crystal; case; method; remark; result
bare CoSi2(111), ending in a Si-Co-Si trilayer; ordered monolayer of the amine C18H39N (R-NH2 → RNH2*, R = octadecyl), 5.47 molecules per nm², 2 per cell; r²SCAN+rVV10 on rev-vdW-DF2 geometries; "not checked against measurements; not every molecule is bonded to the surface"; per-molecule reaction energy ΔE_r (from the uncoated surface and gaseous reactant, ΔE_r < 0 favorable) -1.17 eV
adsorbate-free NiAl(110); ordered monolayer of the alkyne C14H26 (R-C≡CH → RCC* + ½ H2, R = dodecyl), 4.33 molecules per nm², 1 per cell; BEEF-vdW on rev-vdW-DF2 geometries; not checked against measurements; "per-molecule reaction energy ΔE_r (from the uncoated surface and gaseous reactant, ΔE_r < 0 favorable) -1.66 eV; φ (uncoated substrate) 4.93 eV"